DFT results

* Li8Sb (space group P-3m1), (01-13) surface: DFT-r2SCAN workfunction 3.1 eV